Simulation summary

[MACE-MPA-0 (machine-learned potential)] InSc2AlN4 (P-4m2): bulk modulus = 138 GPa
[GGA-PBEsol] RuO2 (Pa-3): bulk modulus = 314 GPa [expt.: bulk modulus = 399 GPa (cubic Pa-3)]
[MACE-MPA-0 (machine-learned potential)] Hg2ZnSSe2 (No. 8): bulk modulus = 47 GPa
[MACE-MPA-0 (machine-learned potential)] barium scandium oxide (Ba3Sc2O6) (No. 139): bulk modulus = 94 GPa
[GFN1-xTB (tight binding)] ordered Sn0.5Ge0.5C4 (No. 160): bulk modulus = 281 GPa
[MACE-MPA-0 (machine-learned potential)] ordered Ga0.5Al0.5As0.5Sb0.5 (No. 25): bulk modulus = 56 GPa
[SevenNet-l3i5 (machine-learned potential)] CoNiCuAl (I-4m2): bulk modulus = 196 GPa
[PBE+D3(BJ)] Sb2Te2S (No. 160): bulk modulus = 42 GPa